Simulation summary

Compound	Theory	Result
insertion reaction WF6 + GeH2 → W(GeH2F)F5 in the gas phase	ωB97X-D3(BJ)	relative entropy ΔS of the singlet TS in step 1 of 2 at 298 K and 1 bar (separated reactants as zero) -128.2 J/(mol K); ZPE contribution to ΔH‡ referenced to infinitely separated reactants (singlet channel, step 1 of 2) 6.7 kJ mol⁻¹
oxidative addition Ru(CH2CHCH2)2(g) + CH4(g) → RuH(CH2CHCH2)2(CH3)(g)	ωB97X-D3(BJ)	relative entropy ΔS of the singlet TS in step 2 of 2 at 298 K and 1 bar (separated reactants as zero) -147.8 J/(mol K); ZPE contribution to ΔH‡ referenced to infinitely separated reactants (singlet channel, step 2 of 2) 2.5 kJ mol⁻¹